ZnAu3 [Pm-3m]; RPA@r2SCAN; formation energy from the elements: -0.2 eV/atom
Mo2RuNi [P4/mmm, #123]; r2SCAN; formation energy from the elements: 0.0 eV/atom
LiRuP2O6 [R3, #146]; r2SCAN; formation energy from the elements: -1.5 eV/atom
RuRhPt4Al6 [I4/mmm, #139]; BEEF-vdW; formation energy from the elements: -0.9 eV/atom
Mg2NbRh4In [P4/mmm, #123]; rVV10; formation energy from the elements: -0.5 eV/atom
montroydite (mercuric oxide) [Pnma, #62]; rVV10; formation energy from the elements: -0.4 eV/atom [measured: formation enthalpy = -90.8 kJ/mol (red, 298.15 K)]
V2CuRuNi2Ga2 [C222, #21]; HSE06; formation energy from the elements: -0.3 eV/atom
V3Pt5 [Amm2, #38]; PET-OMat-S (machine-learned potential); formation energy from the elements: -0.5 eV/atom